First-principles data

Nb<sub>3</sub>Ni<sub>3</sub>C (niobium nickel carbide) (space group No. 227) (temperature: 300) was studied in Boltzmann equation in PBEsol, where its PBEsol-BTE average phonon linewidth normalized by frequency at 300 K equals 1.30 % and its relative contribution of phonon coherences to the lattice thermal conductivity at 300 K (BTE, PBEsol) equals 11.00 %.